Computed values

BaPt4Zn9 (space group I4/mcm) was studied in r2SCAN, where its real permittivity ε′ at 633 nm equals -13 and its imaginary dielectric function ε$_{2}$(633 nm) equals 14.
tetragonal Tl$_{4}$Mn$_{3}$Cl$_{10}$ (space group I4/mmm, tetragonal) was studied in r²SCAN+U+rVV10 shifted to the HSE06 gap, where its zero-frequency electronic refractive index equals 1.97, its high-frequency relative permittivity equals 3.89, its refractive index n (λ = 589 nm) equals 2.02, its zero-frequency electronic birefringence Δn(0) equals 0.016, its birefringence at 589 nm equals 0.018 and its Abbe number equals 27.
TaCoSr3O7 (space group Aea2) was studied in HSE06, where its theoretical E$_{g}$^dir equals 2.95 eV and its theoretical energy gap including spin-orbit interaction equals 2.44 eV.
Within r2SCAN, AcAsO4 (space group P21/c) is found to have an energy above the convex hull of 0.0 meV/atom, a cohesive energy per atom of 5.61 eV per atom, a density of 6.80 g/cm^3 and a SOC-corrected formation energy of -2.643 eV per atom.
Within r2SCAN, Mg (space group I4/mmm) is found to have an electronic density of states at the Fermi level N(E$_{F}$) of 0.39 per eV per atom.
Within r2SCAN, Sr8PdAg2 (space group C2/m) is found to have a ΔH$_{f}$ of -0.21 eV per atom.
Within r²SCAN+U, orthorhombic Pb$_{5}$MnSb$_{2}$O$_{11}$ (space group Cmcm, orthorhombic) is found to have a m$_{e}$* along c of 0.27 mₑ, an electron effective mass along a of 0.29 mₑ and an electron mass parallel to the b-axis of 0.31 mₑ.
Within r²SCAN shifted to the HSE06 gap, tetragonal RbKOs$_{2}$O$_{8}$ (space group I$\bar{4}$m2, tetragonal) is found to have a zero-frequency electronic refractive index of 1.89, a high-frequency relative permittivity of 3.58, a refractive index n (λ = 589 nm) of 1.38, a zero-frequency electronic birefringence Δn(0) of 0.064, a birefringence at 589 nm of 0.327 and a photon energy at which the direct absorption coefficient reaches 1 μm⁻¹ of 1.64 eV.
Within r²SCAN+rVV10, orthorhombic CoCrSe$_{2}$ (space group Pmm2, orthorhombic) is found to have a distance between the nearest cobalt and selenium atoms of 2.40 Å and a distance between the nearest chromium and selenium atoms of 2.41 Å.
Within r²SCAN+rVV10 shifted to the HSE06 gap, rhombohedral NiAl$_{2}$Se$_{4}$ (space group R$\bar{3}$m, rhombohedral) is found to have a n$_{o}$(589 nm) of 3.10 and a refractive index along the c axis at 589 nm of 2.81.
Within r2SCAN, tetragonal Mg$_{5}$Zn$_{3}$ (space group I4/mmm, tetragonal) is found to have an interband contribution to ε$_{2}$ at 0.5 eV of 126, an interband contribution to ε$_{2}$ at 0.75 eV of 81, an interband contribution to ε$_{2}$ at 1 eV of 39, an interband contribution to ε$_{2}$ at 1.25 eV of 29, an interband contribution to ε$_{2}$ at 1.5 eV of 40 and an interband contribution to ε$_{2}$ at 2 eV of 15.
monoclinic Cs$_{2}$Mo$_{7}$O$_{22}$ (space group C2/c, monoclinic) was studied in r2SCAN, where its 46 component of the elastic stiffness tensor in Voigt notation equals 9.2 GPa.